First-principles data

Compound & Symmetry & Functional & Electronic density of states near the Fermi level (within about 0.2 eV) [states/eV per atom] \\
\hline
PtTaS2Te2 & P3m1 & LDA & 0.556 \\
MgAg5 & C2/m & r²SCAN & 0.255 \\